Calculated properties

At the DFT-r2SCAN level, Sc2S (space group R-3m) shows a bulk modulus of 76 GPa.
According to r²SCAN+rVV10, Pr2Au5Zn5 (space group Cmmm) (remark: 25% if the elements aren't told apart) has a share of the equilibrium shape on its main form of face of 16 %.
At the TASK level, CaBeSi2N4 (space group I-4, No. 82) shows a calculated band gap of 4.5 eV.
At the r²SCAN+rVV10 level, the (10-1) surface plane of Ga7BSe20 (space group Cm, No. 8) shows a surface energy of 0.1 J/m2.
At the the study of doping limits (r²SCAN, against HSE06's band edges) level, SnW2O8 (space group P2/c, No. 13) shows a n-type doping limit below the conduction-band bottom of -0.12 eV and a p-type doping limit above the valence-band top of 2.15 eV.
According to DFT-r2SCAN, VS4I (space group C2/c, No. 15) has a largest atomic moment of 0.71 μB, a magnetisation of 0.00 T, a size of the spin polarisation at Fermi level of 0.00 % and a lead of parallel spins over the best other order of -28 meV per magnetic atom.
At the r²SCAN0 level, Ca23Hf4SnO32 (space group Amm2, No. 38) shows a formation energy of -3.3 eV/atom.
According to DFT-r2SCAN, Nb5S4 (space group I4/m, No. 87) has an elongation of the equilibrium shape of 1.35, a flatness of the equilibrium shape of 1, a share of the equilibrium shape on its main form of face of 43 %, a mean surface energy of the equilibrium shape of 1.07 J/m², a formation energy of a 5 nm particle of -0.870 eV per atom and a sphericity of the equilibrium shape of 0.91.
At the DFT-r2SCAN level, Zr4O (space group Pm-3m, No. 221) shows a bulk modulus of 131 GPa.
At the DD-r²SCANH with spin-orbit coupling level, Ag2ZnSiTe4 (space group I-4) shows an excess of the least direct gap over the band gap by DD-r2SCANH of 0.00 eV.
According to r²SCAN0, Ca7Mg24BeO32 (space group Cm, No. 8) has a density of 3.54 g/cm³ and an energy above competing phases of 120 meV/atom.
According to r²SCAN+rVV10, CuGaTeS (space group Cc) has a volume of 22 Å³/atom.
According to r²SCAN+rVV10, Al2Ge2O7 (space group C2/c, No. 15) has an electrons' distance to the next band at their edge of 2.13 eV, a holes' least distance to the next band, among the states near their edge of 0.00 eV, a hole mass in the lightest direction of 3.86 mₑ, a hole mass in the heaviest direction of 12.27 mₑ, a distance from the holes' edge to the other spin's of 0.00 eV and a holes' distance to the next band at their edge of 0.14 eV.
According to DFT-HSE06, Ba2MgZr3O9 (space group P4/mmm, No. 123) has a calculated band gap of 3.9 eV.
According to DFT-HSE06, Hg2CdSe3 (space group Cc, No. 9) has a calculated band gap of 0.4 eV.
At the DFT-HSE06 level, Ba2Sb2O7 (space group Imma, No. 74) shows a formation energy of -2.1 eV/atom.
According to DFT-r2SCAN, Sc4V23CuGe24 (space group C2, No. 5) has a volume of 15 Å³/atom.
According to r²SCAN+rVV10, Cd2ZnS3 (space group Cmc2_1, No. 36) has a volume of 23 Å³/atom.
According to DFT-r2SCAN, Sc4ZnS2 (space group Cmcm, No. 63) has a bulk modulus of 88 GPa.
According to DFT-HSE06, ZnSn2O5 (space group Cmcm, No. 63) has a formation energy of -1.6 eV/atom.
At the DFT-HSE06 level, BiCrSb14Te24 (space group Cm) shows a calculated band gap of 0.4 eV.
At the r²SCAN+rVV10 level, As2Te2Se (space group R-3m, No. 166) shows a density of 6.03 g/cm³, an energy above competing phases of 2 meV/atom and a cohesive energy of 2.82 eV/atom.
According to r²SCAN+U, Tb2MnSbO7 (space group Imma, No. 74) has a formation energy of -2.9 eV/atom.
According to DFT-r2SCAN, hollandite-type KCr4O8 has a net magnetic moment of 0.7 μB/atom. Experimentally, it has a saturation moment per atom of 0.68 μB.